First-principles data

transition-state theory with Eckart tunneling on CCSD(T)//ωB97X-D3(BJ) run on gas-phase formation of MoH(O)₂Cl and Al(CH₃)₂Cl from MoO₂Cl₂ and AlH(CH₃)₂ via ligand exchange (remark: not checked against measurements; in ωB97M-V at 300 °C it's limited by collisions, so only an upper bound; overstated, as the saddle lies below the reactants; its basis overbinds saddles with such heavy atoms, so the barrier is probably too low) finished: log10 of the rate constant in cm³ molecule⁻¹ s⁻¹ (100 °C, high-pressure limit) = -9.5, log10 of the rate constant in cm³ molecule⁻¹ s⁻¹ (200 °C, high-pressure limit) = -9.4, log10 of the rate constant in cm³ molecule⁻¹ s⁻¹ (300 °C, high-pressure limit) = -9.4, log10 of the rate constant in cm³ molecule⁻¹ s⁻¹ (400 °C, high-pressure limit) = -9.6
r2SCAN + Boltzmann transport with a constant mean free path run on rock-salt yttrium monosulphide in Fm3̄m, r2SCAN-optimized geometry (remark: this method missed its lab check) finished: apparent carrier density from the size of the mean Hall coefficient at 295 K = 2.98 ×10²² cm⁻³, Hall mobility at 295 K per nm of mean free path = 2.10 cm²/(V s)
r2SCAN meta-GGA run on F_i defect in amorphous In-Ga oxide, cation ratio In:Ga = 2:1, site where it relaxes to a fluoride ion in the -1 charge state, d(F–In) = 2.25, 2.25, 2.42 Å, EF = EC, μ_F = ½E(F₂) (remark: a learned potential made the glass; not checked against measurements; one site in one model) finished: formation energy (charge -1) = -2.96 eV
r2SCAN meta-GGA run on InP (indium monophosphide) in F4̄3m, under (110)[11̄0] shear, all other stress components relaxed (remark: not checked against measurements; another distortion may set in much earlier) finished: engineering shear strain at the peak stress = 49 %
r2SCAN molecular dynamics run on HfO2, recoiling O atom, monoclinic baddeleyite structure, axes a < b < c, β = 99°, bonded to 4 Hf, 192-atom cell at 0 K, kicked along [-1 0.34 0.28], 20° from pointing at a bonded neighbour, on a line that passes 0.7 Å from the Hf atom 2.0 Å ahead, one trajectory after a recoil of 29.7 eV (remark: the pseudopotentials are a few % off in the closest collision) finished: kinetic energy of the struck atom (at 28.26 fs) = 6.78 eV, kinetic energy of the struck atom (at 42.46 fs) = 1.07 eV, kinetic energy of the struck atom (at 61.99 fs) = 0.08 eV, kinetic energy of the struck atom (at 92.83 fs) = 1.41 eV, kinetic energy of the struck atom (at 140.58 fs) = 0.08 eV, kinetic energy of the struck atom (at 210.61 fs) = 0.15 eV
RPBE//rev-vdW-DF2 run on elementary step Ti(N(CH₃)₂)2Cl₂* + AlH₂* → Ti(N(CH₃)₂)2Cl* + AlH₂Cl* over the Al-terminated (110) surface of Al₃Ti (remark: this method puts whole depositions too far uphill) finished: reaction energy (each species adsorbed separately) = -0.49 eV
r2SCAN meta-GGA run on substitutional Mo on the Ru site in amorphous Ru₇₀Ta₃₀, averaged over sites (remark: not checked against measurements; a learned potential made the glass; some hops differ from the host atom's; sites were chosen for an easy hop of the host's atom) finished: binding energy to a neighbouring Ru vacancy (positive if they attract) = 0.15 eV
B3LYP-D4/C-PCM run on third intermediate in the aqueous cleavage of the Si-N bond of Si(NH2)F2-NHSiH3 (a cluster model of silicon nitride) by acid hydrolysis with H3O⁺, 3 further explicit waters, etchant at 1 mol/L, associative path; at this point: adduct finished: Si-N distance (bond to the leaving group) = 1.909 Å, Si-O distance (new bond) = 1.624 Å, angle between the new bond and the bond to the leaving group = 96 degrees
HSE06 on r2SCAN geometries run on gallium zinc oxide (amorphous, 5 Ga per 1 Zn), O atom (bonded to 2 Ga and 1 Zn; 2.84 Å from the defect) at an O vacancy holding two H (charge 0; as two H on metals; the missing O was bonded to 3 Ga; nearest metals Ga at 1.6 Å, Ga at 2.0 Å, Ga at 2.1 Å, Ga at 3.5 Å and Ga at 3.5 Å) (remark: such values missed their lab check; a learned potential made the glass) finished: quadrupole coupling C_Q of ¹⁷O = 4.30 MHz
DD-PBE0 run on N on O's site in amorphous InGaZnO4, at an O site originally bonded to In at 2.05 Å, In at 2.06 Å, In at 2.12 Å (remark: a learned potential made the glass; not checked against measurements, and a related check on crystals missed; one site in one model; includes a lasting rearrangement of the glass) finished: transition level below conduction band (+1/-1) = 1.29 eV, transition level above valence band (+1/-1) = 2.06 eV
HSE06+rVV10 on r2SCAN+rVV10 geometries run on one Li atom on free-standing monolayer 1H-WSe2 with a vacancy of one W and all its six Se neighbours, where it lands, in a periodic sheet of 74 atoms finished: highest filled level relative to the vacuum (on the atom's side) = -5.47 eV, lowest empty level relative to the vacuum (on the atom's side) = -4.85 eV
rev-vdW-DF2 run on adsorbed CHCHO on Ru(0001) finished: net Bader charge on the adsorbate = -0.64 e, work function change on adsorption (one adsorbate per 1.02 nm²) = -0.36 eV, highest harmonic wavenumber of the adsorbate = 2940 cm-1
r2SCAN-D4//ωB97X-D3(BJ) run on dissociative ionization of gaseous YI₂ into YI + I⁺ + 2 e⁻ by electron impact (remark: not checked against measurements; includes a large, rough spin-orbit shift) finished: thermochemical threshold energy at 0 K = 14.39 eV
a collision-limit estimate on CCSD(T)//PBE0-D3(BJ) run on gas-phase reaction Si(OiPr)4 → Si(OiPr)3 + OiPr (remark: not checked against measurements) finished: log10 of an upper bound on the high-pressure rate constant in s⁻¹ (200 °C) = -38.3, log10 of an upper bound on the high-pressure rate constant in s⁻¹ (300 °C) = -27.9, log10 of an upper bound on the high-pressure rate constant in s⁻¹ (400 °C) = -20.5
ωB97M-V//ωB97X-D3(BJ) run on gaseous AlHF, name: fluorohydridoaluminium finished: Al 3s share of the orbital emptied by vertical ionization = 38 %, Al 3p share of the orbital emptied by vertical ionization = 34 %, H 1s share of the orbital emptied by vertical ionization = 16 %, F 2p share of the orbital emptied by vertical ionization = 5 %, share of the orbital emptied by vertical ionization that lies outside the free atoms' occupied shells = 7 %, root-mean-square radius of the orbital emptied by vertical ionization = 1.7 Å
PBE0-D3(BJ)//ωB97X-D3(BJ) run on the gas-phase dissociative electron attachment e⁻ + CdH → Cd + H⁻ (remark: not checked against measurements) finished: thermochemical threshold energy at 0 K = 0.18 eV